Sr4Au9Ga13 in P-6m2 by r2SCAN → mean Bader effective charge Q_B of Sr 1.43 e, mean Bader effective charge Q_B of Au -1.15 e, mean Bader effective charge Q_B of Ga 0.35 e
YNi2Si3 in I4/mmm by r2SCAN → mean Bader effective charge Q_B of Y 1.72 e, mean Bader effective charge Q_B of Ni -0.82 e, mean Bader effective charge Q_B of Si -0.03 e
La3AlVS7 in P6_3 by r²SCAN shifted to the HSE06 gap → static index of refraction (electronic only) 2.44, clamped-ion dielectric permittivity ε(∞) 5.97, index of refraction at 589 nm 2.58, static electronic birefringence 0.005, birefringence value (Δn) at λ = 589 nm 0.023, direct absorption onset at α = 1 μm⁻¹ 2.88 eV
Ti2PdPt3 in Cmmm by r2SCAN → Ti 3d PDOS at E_F (states/eV/Ti atom) 0.88, Pd 4d PDOS at E_F (states/eV/Pd atom) 0.24, Pt 5d PDOS at E_F (states/eV/Pt atom) 0.26
Hf3O in R-3c by r2SCAN → O quadrupolar coupling magnitude 0.101 MHz, highest ν_NQR(O) 0.030 MHz
YRhAl in P-62m by r2SCAN → unscreened plasma frequency 3.44 eV, √⟨v_F²⟩ 3.66 ×10⁵ m/s, resistivity–mean free path product (ρλ) 16.8 ×10⁻¹⁶ Ω m², lowest Drude plasma frequency 2.80 eV, maximum plasma frequency 4.45 eV, electrical resistivity times electron mean free path (ρ·λ) for transport along the best axis 9.41 ×10⁻¹⁶ Ω m²
C14H8O3 in P2_12_12 by r²SCAN+rVV10 → carbon 2p occupation number per atom 2.7, occupied C 2p band center relative to the valence band maximum -4.63 eV, hydrogen 1s occupation number per atom 0.7, occupied H 1s band center relative to the valence band maximum -5.41 eV, oxygen 2p occupation number per atom 4.3, occupied O 2p band center relative to the valence band maximum -3.85 eV
Bi4V2O11 in Cm by r2SCAN → electron DOS effective mass 6.2 mₑ, N_c at room temperature 3.8e+20 cm^-3, splitting between the lowest and second-lowest conduction bands 0.00 eV, hole mass 2.3 mₑ, valence band DOS mass 2.4 mₑ, valence-band effective DOS at room temperature 9.4e+19 cm^-3